First-principles data

Task: estimate the GGA-PBEsol result for S in place of Co at the Σ = 5 (310) symmetric tilt grain boundary (tilt axis [001]) in fluorite CoSi2 (one solute per 0.89 nm² of boundary area) (remark: not checked against measurements; a lower, rearranged form isn't counted).
Answer: segregation energy at the most stable site, relative to a substitutional site in bulk CoSi2 (negative = favorable segregation) -0.31 eV

Q: What does GGA-PBEsol give for substitutional Cu on the Co site at the coincidence-site interface of Si-terminated CoSi2(111) and elemental Ru(0001) (solute coverage 1 atom per 0.86 nm², 7:13 coincidence cell, 5.2° rotation, Ru strained 2% and 2%) (remark: not checked against measurements; an idealized interface, with no sites tried inside the Ru)?
A: The segregation energy at the most stable site, relative to a substitutional site in bulk CoSi2 (negative = favorable segregation) is -0.27 eV.

Q: What does r²SCAN give for Ti incorporated on the Si sublattice where Si-terminated CoSi2(111) meets N-terminated WC-type TaN(0001) in a coincidence lattice (1 solute per 0.86 nm², 7:12 surface unit cell match, twist angle 10.9°, TaN strain -2.2% and -2.2%) (remark: not checked against measurements; an idealized interface, with no sites tried inside the TaN; a lower structure may exist; the clean interface may be only metastable)?
A: The segregation energy at the most stable site, relative to a substitutional site in bulk CoSi2 (negative = favorable segregation) is -2.11 eV.